rock-salt hafnium(IV) carbide in Fm$\bar{3}$m, #225, -1.5% biaxial strain in the (110) plane | MACE-MPA-0 (machine-learned potential) (remark: without LO-TO splitting) | maximum zone-center phonon frequency (no LO-TO splitting) 432 cm-1
intermetallic Pd$_{3}$AuInSn in P3m1, #156 | RPBE | D(E) averaged from about 0.2 eV below to about 0.2 eV above E$_{F}$ 0.424 states/eV per atom
L11 PtCu, +2% biaxial strain in the (0001) plane, other dimensions held | MS2 | calculated band gap 0.00 eV
Pb$_{4}$C$_{3}$Ge in Amm2, #38, +2% uniaxial strain along [001] | DFT-r2SCAN | D(E) averaged from about 0.2 eV below to about 0.2 eV above E$_{F}$ 0.170 states/eV per atom
RuCo$_{3}$Ge$_{2}$Si$_{2}$ in Cm, #8, -1% biaxial strain in the (001) plane | DFT-PBE | volume per atom 13.2 Å3/atom
lithium lanthanum bismuth sulfide (Li$_{2}$LaBiS$_{4}$) in C2/m, #12 | DFT-PBEsol | E$_{form}$ -1.32 eV atom⁻¹
PdAuBi8 in C222, -3% biaxial strain in the (100) plane | DFT-r2SCAN | volume per atom 28.5 Å3/atom
tantalum molybdenum vanadium carbide (Ta$_{2}$MoVC$_{4}$) in C2/m, #12, +2% biaxial strain in the (001) plane | RPBE | D(E) averaged from about 0.2 eV below to about 0.2 eV above E$_{F}$ 0.421 states/eV per atom
Ti$_{2}$SSe$_{3}$ in P3m1, #156, on the lattice of Mo2SSe3 | PBE+D3(BJ) | D(E) averaged from about 0.2 eV below to about 0.2 eV above E$_{F}$ 0.373 states/eV per atom
intermetallic CoAl$_{2}$Cu in P$\bar{6}$m2, #187 | PET-OMat-S (machine-learned potential) | G$_{H}$ 57.20 GPa | isotropic Young's modulus in the Voigt–Reuss–Hill (VRH) scheme 148.9 GPa | elastic tensor component C$_{11}$ 194.1 GPa | elastic tensor component C$_{12}$ 96.08 GPa | elastic tensor component C$_{13}$ 70.72 GPa | elastic tensor component C$_{33}$ 268.0 GPa
hcp palladium in P6$_{3}$/mmc, #194 | TPSS | D(E) averaged from about 0.2 eV below to about 0.2 eV above E$_{F}$ 2.291 states/eV per atom | average Fermi velocity 2.496 10⁵ m/s
magnesium copper oxide (MgCu$_{2}$O$_{4}$) in I4$_{1}$/a, #88, at 1.5 GPa | WC | hole effective mass m$_{h}$* harmonically averaged over directions 2.769 mₑ